DFT results

Q: What does r2SCAN give for Ca2Pt4Sn3Bi (P-4m2, #115)?
A: The distance between the nearest platinum and tin atoms is 2.59 angstrom, the distance between the nearest platinum and bismuth atoms is 2.75 angstrom and the distance between the nearest calcium and platinum atoms is 3.40 angstrom.

Task: estimate the r2SCAN result for CrNi2Zn (P4/mmm).
Answer: distance between the nearest nickel and zinc atoms 2.51 angstrom and distance between the nearest chromium and nickel atoms 2.54 angstrom

Task: estimate the r2SCAN result for Ca3Pd2Al2 (Pbcm, #57).
Answer: distance between the nearest palladium and aluminum atoms 2.56 angstrom, distance between the nearest calcium and palladium atoms 3.00 angstrom and distance between the nearest calcium and aluminum atoms 3.05 angstrom

Q: What does r2SCAN+rVV10 give for TaNi2TeSe2 (P21/m, #11)?
A: The distance between the nearest nickel and selenium atoms is 2.35 angstrom, the distance between the nearest nickel and tellurium atoms is 2.50 angstrom and the distance between the nearest tantalum and selenium atoms is 2.50 angstrom.